crystal & symmetry & system & theory & V/N [Å^3/atom] \\
\hline
KAgF$_{2}$ & P6$_{3}$/mmc, no. 194 & (11$\bar{2}$0) plane strained biaxially by +3% & PET-OMat-S (machine-learned potential) & 18.0 \\